Crystal & System & Theory & Remark & Shift of the onset of the O K-edge absorption (relative to the same atom without the defect) [eV] & Shift of the centroid of the O K-edge absorption (relative to the same atom without the defect) [eV] \\
\hline
amorphous ternary oxide containing gallium and zinc in a mole ratio of 1 to 1 & O atom (neighbours Ga at 1.93 Å (which has 5 O), Ga at 1.95 Å (4 O), Zn at 2.01 Å (4 O), Zn at 2.22 Å (4 O); 2.64 Å from the defect) at an O vacancy (charge 0; the missing O was bonded to 1 Ga and 3 Zn; nearest metals Zn at 1.4 Å, Zn at 1.8 Å, Zn at 2.1 Å, Ga at 2.2 Å and Ga at 3.5 Å) & r2SCAN with a full core hole & such values missed their lab check; a learned potential made the glass & -0.19 & -0.04 \\
amorphous In-Ga-Zn oxide (In:Ga:Zn = 2:1:3) & O atom (neighbours Ga at 1.95 Å (which has 5 O), Zn at 2.11 Å (3 O), In at 2.34 Å (5 O), In at 2.36 Å (6 O), In at 2.46 Å (5 O); 2.1 Å from the defect) at an O vacancy (charge 0; the missing O was bonded to 2 In and 1 Zn; nearest metals Zn at 1.3 Å, In at 2.1 Å, In at 2.2 Å, Ga at 2.9 Å and Ga at 3.0 Å) & LAK with a full core hole on r2SCAN geometries & such values missed their lab check; a learned potential made the glass & -0.29 & -0.29 \\
amorphous Ga2O3 & O atom (neighbours Ga at 1.83 Å (which has 4 O), Ga at 1.85 Å (4 O), Ga at 1.86 Å (5 O); 2.79 Å from the defect) at an O vacancy (charge +2; the missing O was bonded to 2 Ga; nearest metals Ga at 2.5 Å, Ga at 2.9 Å, Ga at 3.2 Å, Ga at 3.4 Å and Ga at 3.6 Å) & LAK with a full core hole on r2SCAN geometries & such values missed their lab check; a learned potential made the glass; includes a lasting rearrangement of the glass & 0.27 & -0.26 \\
a-InGaZnO$_{4}$ at a low density of 5.24 g/cm³ & O atom (neighbours Zn at 1.92 Å (which has 4 O), In at 2.07 Å (4 O), In at 2.12 Å (4 O); 1.87 Å from the defect) at an O vacancy (charge +2; the missing O was bonded to 1 In, 1 Ga and 1 Zn; nearest metals Zn at 1.8 Å, In at 2.3 Å, Ga at 2.5 Å, Ga at 3.5 Å and In at 4.0 Å) & r2SCAN with half a core hole & such values missed their lab check; a learned potential made the glass; includes a lasting rearrangement of the glass & 0.77 & -0.38 \\
amorphous In-Ga oxide (In:Ga = 1:5) & O atom (of a hydroxyl; neighbours Ga at 2.00 Å (which has 5 O), In at 2.22 Å (6 O), In at 2.32 Å (5 O); H at 0.991 Å; 0.99 Å from the defect) at interstitial H (charge +1; as a hydroxyl; nearest metals Ga at 2.5 Å, Ga at 2.6 Å, In at 2.8 Å, Ga at 2.8 Å and In at 2.9 Å) & r2SCAN with half a core hole & such values missed their lab check; a learned potential made the glass & 2.15 & 1.46 \\
amorphous In-Ga-Zn oxide (In:Ga:Zn = 3:1:2) & O atom (neighbours Ga at 1.86 Å (which has 4 O), Ga at 1.89 Å (4 O), Ga at 1.98 Å (3 O); 3.29 Å from the defect) at an O vacancy (charge 0; the missing O was bonded to 2 In, 1 Ga and 1 Zn; nearest metals In at 1.7 Å, Ga at 1.8 Å, In at 2.7 Å, Zn at 2.7 Å and Ga at 3.6 Å) & r2SCAN with a full core hole & such values missed their lab check; a learned potential made the glass & -0.66 & -0.18 \\
amorphous ternary oxide containing indium and zinc in a mole ratio of 5 to 1 & O atom (neighbours In at 2.04 Å (which has 5 O), In at 2.12 Å (5 O), In at 2.27 Å (6 O), Zn at 2.35 Å (5 O); 2.58 Å from the defect) at an O vacancy (charge +2; the missing O was bonded to 3 In and 1 Zn; nearest metals Zn at 2.1 Å, In at 2.4 Å, In at 2.5 Å, In at 2.6 Å and In at 3.1 Å) & LAK with a full core hole on r2SCAN geometries & such values missed their lab check; a learned potential made the glass & -0.33 & -0.22 \\
amorphous ternary oxide containing indium and zinc in a mole ratio of 1 to 2 & O atom (neighbours Zn at 1.86 Å (which has 3 O), Zn at 1.90 Å (4 O), Zn at 1.94 Å (4 O); 3.28 Å from the defect) at an O vacancy (charge 0; the missing O was bonded to 1 In and 3 Zn; nearest metals In at 1.3 Å, Zn at 1.7 Å, Zn at 2.4 Å, Zn at 2.6 Å and Zn at 3.5 Å) & LAK with a full core hole on r2SCAN geometries & such values missed their lab check; a learned potential made the glass & -0.67 & 0.35 \\